Calculations on NaLiZnCl4 (Pc) with DD-r2SCANH with spin-orbit coupling yield a calculated band-gap energy of 8.4 eV.